First-principles data

Formula; Symmetry; Method; Bulk modulus [GPa]
ZnB2O4 (zinc metaborate); I-4; r2SCAN meta-GGA; 201